DFT results

crystal  space group  system  functional  remark  result
interstitial O near the a-Al2O3/a-InGaZnO4 interface  -  4.1 Å into the amorphous InGaZnO4 from interface 2, bonded to 1 Ga + 1 O + 1 Zn at charge 0, bonded to 1 Al + 2 In + 1 Zn at charge -2  r²SCAN  one site in one model; a metastable level in HSE06; not converged with the cell's size; its depth differs with its charge; the same calculation in HSE06 missed its lab check  transition level above valence band of amorphous InGaZnO4 (0/-1) 0.71 eV
oxygen vacancy near the a-Y2O3/a-SiO2 interface  -  0.7 Å into the amorphous Y2O3 from interface 1, total charge 0, reaction: the O vacancy + H2 → 2 H on its cations  r2SCAN + harmonic transition-state theory  one path at one site in one model; the H2 is bound to the site; only H's modes are counted; no tunnelling; not checked against measurements  kinetic isotope effect on the reverse rate, hydrogen over deuterium (at 125 °C) 1.6; kinetic isotope effect on the reverse rate, hydrogen over deuterium (at 400 °C) 1.5
GaN  -  Zn_Ga–F_N complex, charge state 0, total spin 1/2, approximate point group C1  r2SCAN on HSE06 geometries  this charge is never the stable one  net spin on all the F atoms 0.12 electrons; net spin on all the Ga atoms 0.49 electrons; net spin on all the N atoms 0.37 electrons; net spin on all the Zn atoms 0.02 electrons
ZrHfO4  Pc  W_Hf–N_O complex, polar orthorhombic phase, Hf and Zr in alternate (001) planes, charge -1, spin 1, on the O site with 2 Hf and 2 Zr at a mean 2.19 Å, about C1 symmetry, nucleus: O with 1 W at 2.06 Å, 1 Hf at 2.13 Å and 1 Zr at 2.14 Å, 2.06 Å from the atom with the most spin  r2SCAN on HSE06 geometries  -  quadrupole coupling eQVzz/h of ¹⁷O 2.62 MHz; net spin on the atom (in its Voronoi cell) 0.069 electrons
B diffusion into the Si-terminated ZrSi2(021) surface  -  lattice constants c < a < b, 1.6 B atoms/nm², from the most stable on-surface site down to the most stable site within 2.58 Å of the surface  RPBE + harmonic transition-state theory on rescaled rev-vdW-DF2 geometries and vibrations  not checked against measurements; the saddle leads to a state with a displaced host atom  log10 of the rate constant in s⁻¹ (200 °C) -0.3; log10 of the rate constant in s⁻¹ (300 °C) 2.1; log10 of the rate constant in s⁻¹ (400 °C) 3.7
Pca2_1 ZrO2:Sc with 6.25% Sc on the cation sublattice and 1.56% compensating plus 3.12% uncompensated V_O on the O sublattice  -  σ = 0, Zr30Sc2O61 SQS (one configuration), homogeneous P reversal through P4_2/nmc  r²SCAN  the same calculation in r2SCAN+rVV10 missed its lab check; probably an upper bound; real films switch at far lower fields  intrinsic coercive field from the path's steepest slope (forward) 7.1 MV/cm; intrinsic coercive field from the path's steepest slope (backward) 6.6 MV/cm
BH3 on Ir(111) with 7.8 preadsorbed Cl atoms per nm²  -  simulation cell of 1.03 nm² in the surface plane  optB88-vdW//rev-vdW-DF2  the same calculation in rev-vdW-DF2 missed its lab check on clean surfaces; the layer rearranges into a higher form than its reference, and a lower one may exist; the search may have missed a lower arrangement of the layer  adsorption energy (negative if bound) -1.64 eV; change in adsorption energy from the clean surface (positive if weaker) 0.85 eV
the reaction HCl* → Cl* + H* on Si-terminated NbSi2(10-12) precovered with 9.1 Cl per nm²  -  1.53 nm² cell  harmonic transition-state theory on optB88-vdW//rev-vdW-DF2  the same calculation in rev-vdW-DF2 missed its lab check on clean surfaces' barriers; the layer has a lower arrangement that the search missed; the surface itself rearranges; counts from the reactant's rearranged layer; the search may have missed a lower arrangement of the layer; may include a further rebuilding of the surface  log10 of the reaction probability per collision from the gas (300 °C, if the layer doesn't block it) -8.9
a-In–Ga–Zn–O with cation ratio In:Ga:Zn = 1:2:1  -  O atom (bonded to 2 Ga and 1 Zn; 1.76 Å from the defect) at interstitial H (charge +1; as a hydroxyl; nearest metals Ga at 2.4 Å, Ga at 2.8 Å, Ga at 2.8 Å, Zn at 2.8 Å and Ga at 2.9 Å)  HSE06 on r2SCAN geometries  such values missed their lab check; a learned potential made the glass; includes a lasting rearrangement of the glass; the sign means little, as η is near 1  quadrupole coupling C_Q of ¹⁷O -3.81 MHz
proton dissociation step [Cu(C2H3N3)2(H2O)3]^2+ <=> [Cu(C2H2N3)(C2H3N3)(H2O)3]^+ + H^+ in water  -  ligand, in any protonation state: 1,2,4-triazole  r2SCAN-D4/SMD//B3LYP-D4 with no outer waters and a literature proton hydration energy  the same calculation in ωB97M-V/SMD missed its lab check; the method's mean absolute error on like measurements is 4.0 log units  pKa at 25 °C 3.2
Mg interface diffusion at the Cu(111) ∥ Ru(0001) CSL interface  -  13:12 surface cells in registry, relative rotation 16.1°, ruthenium strained by -2.7% and -2.7%  RPBE  the same calculation in r2SCAN missed its lab check; an idealized interface  activation energy including any defect formation (along [-101]) 1.35 eV; activation energy including any defect formation (along [1-21]) 1.35 eV; activation energy in the easiest direction minus the bulk's -0.20 eV; activation energy in the easiest direction minus the bulk's, plus the segregation energy -0.43 eV
alpha-Al2O3  -  Ni_i defect, spin state with total moment 0 μB for defect charge 0 and 1 μB for defect charge -1  HSE  one charge is never the lowest (negative U); from an extrapolated curve; such barriers missed their lab check, and real ones can be far lower  classical capture barrier from the configuration-coordinate curves (electron capture at charge 0) 0.35 eV; Marcus capture barrier (electron capture at charge 0) 0.34 eV
anatase TiO2  I41/amd  N on O's site next to Y on Ti's site, charge -1, spin 1/2, about C2v symmetry, nucleus: Y with 5 O at 2.12 to 2.24 Å and 1 N at 2.34 Å, part of the defect, 2.34 Å from the atom with the most spin  PBEsol on HSE06 geometries  this charge is never the stable one  net spin on the atom (in its Voronoi cell) 0.009 electrons
interstitial Co in amorphous Zn2SiO4  -  defect charge +2, ensemble average over cells  r2SCAN+rVV10 on r2SCAN geometries  not checked against measurements; a learned potential made the glass  barrier to migrate 10 Å from its lowest site 1.83 eV
second intermediate in the aqueous cleavage of the Si-Ge bond of SiH2-Ge on an edge of a ten-atom cage cut from silicon and capped with H, as on a (100) face, with Si elsewhere (a cluster model of SiGe) by HF2⁻  -  3 further explicit waters, etchant at 1 mol/L, associative path; at this point: with the bond broken and a new group on the center  ωB97M-V/SMD//B3LYP-D4  -  Si-Ge Wiberg bond order (bond to the leaving group) 0.07; intrinsic atomic orbital charge on the central Si 0.88 e; intrinsic atomic orbital charge on the leaving Ge -0.40 e; Si-F Wiberg bond order (new bond) 0.55
Si  -  Li_i–Au_Si complex, spin state with total moment 2 μB for defect charge 0 and 1 μB for defect charge -1  r²SCAN  the spin is unsure; this method missed its lab check  transition level above valence band (0/-1) 0.55 eV; transition level below conduction band (0/-1) 0.22 eV